{"compound": "Ag₄TeSe₅", "space_group": "P1̄, no. 2", "method": "r²SCAN", "density [g/cm³]": 6.79, "energy above competing phases [meV/atom]": 56, "cohesive energy [eV/atom]": 2.68}